Calculated properties

1. FeNiAs (P31m), neutral As vacancy (next to 6 Fe and 3 Ni), 27-atom cell: BEEF-vdW (remark: not the ground state) average DOS within approximately ±0.4 eV of the Fermi level 0.814 states/eV per atom, spin polarisation of the electronic states near the Fermi level -36.16 %, total spin magnetic moment of the cell 23.3 μB, maximum local spin moment 2.699 μB
2. Cu₄CsS₃ (P4/mmm), Ni_Cu center, 1 in 16: r2SCAN meta-GGA average DOS within approximately ±0.4 eV of the Fermi level 0.483 states/eV per atom, spin polarisation of the electronic states near the Fermi level -2.58 %, total spin magnetic moment of the cell 1.751 μB, maximum local spin moment 1.076 μB
3. Zn₂Cd₄STe₅ (Cm), Se_Te center (site 1 of 5), 1 in 15: N12 (remark: doubtful: it includes the strain energy of another functional's geometry) substitution energy -0.41 eV
4. ordered MgSe₀.₅Te₀.₅ (P3m1), (112̄0) slab, 13.2 Å film: HISS (remark: doubtful: it includes the strain energy of another functional's geometry) surface formation energy 0.36 J m⁻²
5. MnTiO₄ (I4̄m2): DFT (PBEsol) net magnetization 0.50 μB/atom
6. Sc₄Ge₃ (I4̄3d), Sn_Ge center, 16.7% Sn: SCAN+rVV10 average DOS within approximately ±0.4 eV of the Fermi level 0.479 states/eV per atom
7. Zn₅Rh₆B (Immm), (001) slab, 18.4 Å film: r2SCAN meta-GGA surface formation energy 1.73 J m⁻²
8. Y2Rh4AlGe3 (P-4m2), Au substituting for Rh (site 1 of 3), 25% Au: HSE06 hybrid DFT average DOS within approximately ±0.4 eV of the Fermi level 0.480 states/eV per atom
9. InNiRbCl₆ (P312), (112̄0) slab, 6.3 Å film: r2SCAN meta-GGA ionization potential (IP) 7.12 eV
10. Tl₂Li₃Br₅ (C2/m), (010) slab, 4.2 Å film: GAM electron affinity 2.53 eV
11. Pt₂Th (I4/mmm), (100) slab, 4.1 Å film: r2SCAN meta-GGA (remark: doubtful) average DOS within approximately ±0.2 eV of the Fermi level 0.262 states/eV per atom
12. TaNb₃C₃ (Cmcm): r2SCAN+SOC (remark: doubtful: it includes the strain energy of another functional's geometry) enthalpy of formation -0.65 eV atom⁻¹